Computed values

half-Heusler MgCuSn, (110) surface, film 4.4 angstroms in thickness | DFT (PBE) | nearest-neighbor distance averaged over all atoms: 2.633 angstrom | height difference between the highest and lowest nuclei in the film: 2.203 angstrom | shortest interatomic distance d_min: 2.618 angstrom
tetragonal Li2CN2 (I4/mmm, #139), (100) surface, film 5.6 angstroms in thickness | DFT (PBE) | nearest-neighbor distance averaged over all atoms: 1.547 angstrom | height difference between the highest and lowest nuclei in the film: 3.615 angstrom | shortest interatomic distance d_min: 1.237 angstrom
orthorhombic Ta3MoCo2 intermetallic (Fmm2, #42), (110) surface, film 4.2 angstroms in thickness | DFT (PBEsol) | nearest-neighbor distance averaged over all atoms: 2.468 angstrom | height difference between the highest and lowest nuclei in the film: 2.927 angstrom | shortest interatomic distance d_min: 2.438 angstrom
rhombohedral Sb2Te3, free-standing 2D crystal, 1 layer thick | r2SCAN+D3(BJ) | nearest-neighbor distance averaged over all atoms: 3.025 angstrom | height difference Δz between the highest and lowest atoms: 7.376 angstrom | lattice constant a: 4.261 angstrom
BeZn2S2Te (Imm2), (010) surface, 3.9 Å film | DFT (r2SCAN) | nearest-neighbor distance averaged over all atoms: 2.217 angstrom | height difference between the highest and lowest nuclei in the film: 4.761 angstrom | shortest interatomic distance d_min: 2.113 angstrom
trigonal CrSbS3 (P3m1, #156), free-standing 2D crystal, 2-layer-thick film | rev-vdW-DF2 | nearest-neighbor distance averaged over all atoms: 2.412 angstrom | height difference Δz between the highest and lowest atoms: 15.41 angstrom | mean interlayer d-spacing: 9.146 angstrom
MoAsF (R3m), sheet, 2 layers | PBE+D3(BJ) | nearest-neighbor distance averaged over all atoms: 2.312 angstrom | height difference Δz between the highest and lowest atoms: 9.255 angstrom | mean interlayer d-spacing: 6.075 angstrom
cubic ReSTe (F-43m, #216), (001) surface, film 15.0 angstroms in thickness | DFT (PBEsol) | nearest-neighbor distance averaged over all atoms: 2.462 angstrom | height difference between the highest and lowest nuclei in the film: 13.19 angstrom | shortest interatomic distance d_min: 2.268 angstrom
cubic S (Pm-3m, #221), (001) surface, film 15.2 angstroms in thickness | DFT (PBEsol) (remark: doubtful: the cells may differ in a second way, such as a distortion that only some of them made, so their differences needn't come from the stated change) | nearest-neighbor distance averaged over all atoms: 2.403 angstrom | height difference between the highest and lowest nuclei in the film: 12.55 angstrom | shortest interatomic distance d_min: 2.339 angstrom
hexagonal SnSSe (P63mc, #186), free-standing 2D crystal, 4-layer-thick film | r2SCAN+D3(BJ) | nearest-neighbor distance averaged over all atoms: 2.627 angstrom | height difference Δz between the highest and lowest atoms: 21.28 angstrom | mean interlayer d-spacing: 6.081 angstrom
BiPO4 (Cmcm), (001) surface, 14.4 Å film | DFT (r2SCAN) | nearest-neighbor distance averaged over all atoms: 1.669 angstrom | height difference between the highest and lowest nuclei in the film: 13.12 angstrom | shortest interatomic distance d_min: 1.527 angstrom
hexagonal close-packed Pb, (0001) surface, film 14.6 angstroms in thickness | DFT (PBE) | nearest-neighbor distance averaged over all atoms: 3.464 angstrom | height difference between the highest and lowest nuclei in the film: 11.56 angstrom | shortest interatomic distance d_min: 3.445 angstrom